Al4ZrGeS10 (Amm2) (-0.5% biaxial strain in the (100) plane) was studied in MN12-SX, where its computed band gap equals 1.23 eV.
C4H12F4O2S2Sn2 (P-1, no. 2) (pressurized to 3 GPa) was studied in HISS+SOC, where its computed band gap equals 5.38 eV.
Fe3Co2Ni7 (C2) (-2% biaxial strain in the (001) plane) was studied in HSE06, where its computed band gap equals 0.00 eV.
LaYO3 (Imma) (+1% biaxial strain in the (100) plane) was studied in HSE06, where its computed band gap equals 5.12 eV.
Ta2TiSiC4 (P3m1, no. 156) (+2% (10-10) biaxial strain, out-of-plane dimension fixed) was studied in HSE06, where its computed band gap equals 0.00 eV.
Within HSE06, KPbGeO3F (P-6m2, no. 187) is found to have a computed band gap of 3.94 eV.
Within HSE06+D3(BJ), C4H6N2Te2Ge (Pmmn, no. 59) (pressurized to 2 GPa) is found to have a computed band gap of 2.99 eV.
Within PBEsol, SrAs (C2/m) is found to have a computed band gap of 0.00 eV.
Rh8Ge (I4/mmm, no. 139) (+3% (110) biaxial strain, out-of-plane dimension fixed) was studied in r2SCAN, where its computed band gap equals 0.00 eV.
Within GW (G₀W₀@PBE), mercury(II) chloride (Pnma, no. 62) is found to have a computed band gap of 5.11 eV. As measured, HgCl2 (Pnma) has a band gap of 4.4 eV.
InGa5B2P8 (R3m, no. 160) (uniaxial strain ∥ [0001]: +1.6%) was studied in HSE06, where its computed band gap equals 0.83 eV.
Zr4VMo5Ir2 (Amm2, no. 38) (sheared by +3.6% between the [100] and [001] axes) was studied in vdW-DF-cx, where its computed band gap equals 0.00 eV.
Within BLYP, LiNbRhTl (F-43m, no. 216) is found to have a computed band gap of 0.62 eV.
Within rev-vdW-DF2, Al2InGaSe2S2 (Cm, no. 8) (Cm ordered phase, 67% dissimilar pairs) (remark: doubtful: it relaxed to a cell whose proportions differ from the given one's by over 8%) is found to have a computed band gap of 1.67 eV.
RbBaAs (P-62m) (on the lattice of KBaAs) was studied in HSE06, where its computed band gap equals 0.94 eV.
Sn2Sb2Te3S2 (Cm, no. 8) was studied in r2SCAN, where its computed band gap equals 0.22 eV.
Within r²SCAN+D3(BJ), carbon tetrabromide (I-42m, no. 121) (pressurized to 2 GPa) is found to have a computed band gap of 2.55 eV.
Within DD-RSH-CAM, Sr3Al3Ge2TaO14 (P321, no. 150) (in the Sr3Ga3Ge2TaO14 lattice) is found to have a computed band gap of 7.82 eV.
Within AM05, La3B2C2N2 (C2/m) is found to have a computed band gap of 0.00 eV.
YCu2Al3 (P6/mmm, no. 191) was studied in r²SCAN+SOC, where its computed band gap equals 0.00 eV.
Within optB86b-vdW+SOC, WCo2Pt (P4/mmm, no. 123) is found to have a computed band gap of 0.00 eV.
Within BEEF-vdW, indium antimonide (R3m, no. 160) (in the BiSb lattice) is found to have a computed band gap of 0.00 eV. As measured, unstrained InSb (cubic, F-43m) has a band gap of 0.18 eV (300 K).
Within PBEsol, Hf2IrPtCu2Al2 (P4mm, no. 99) is found to have a computed band gap of 0.00 eV.
Within r2SCAN, Ga3B4N6As (R3m, no. 160) (in the Al3B4N6As lattice) is found to have a computed band gap of 0.00 eV.
Within DD-r²SCANH, C18H4Cl4N4S4 (P-1, no. 2) (remark: doubtful: the k-mesh, or the interpolation on it, may be too coarse) is found to have a computed band gap of 2.47 eV.
Within HSE06+D3, germanium disulfide (P42/nmc, no. 137) (pressurized to 3 GPa) is found to have a computed band gap of 2.50 eV. Experimentally, GeS2 (amorphous, glass) at ambient pressure has an optical gap of 3.2 eV (approximate).
Pt5PdS12 (C2/m, no. 12) (ε = +1.6% along [100], all other strain components zero) was studied in HSE06+D3(BJ), where its computed band gap equals 1.21 eV.
Within HISS, Ru5Rh3 (Im-3m, no. 229) (in the Ru5Co3 lattice) is found to have a computed band gap of 0.00 eV.
NaTlO (Pmmn, no. 59) was studied in HSE06 (remark: doubtful: it relaxed to a cell whose proportions differ from the given one's by over 8%), where its computed band gap equals 1.78 eV.
Within PBEsol, Zr4Pt7Ge6 (Im-3m, no. 229) (pressurized to 10 GPa) is found to have a computed band gap of 0.00 eV.
Within HSE06, SnC9Si2 (P-4m2, no. 115) (uniaxial strain ∥ [110]: +2.4%) (remark: doubtful) is found to have a computed band gap of 0.51 eV.
KTlBa2Br6 (R3, no. 146) was studied in SCAN0, where its computed band gap equals 6.15 eV.